Task: estimate the DFT (PBE) result for WSi3O8 (C2) (remark: doubtful: a missing or small moment may come from starting with too little spin, or none).
Answer: me* 3.24 m_e

Task: estimate the revTPSS result for a sheet of GeSe.
Answer: VBM depth below vacuum 4.26 eV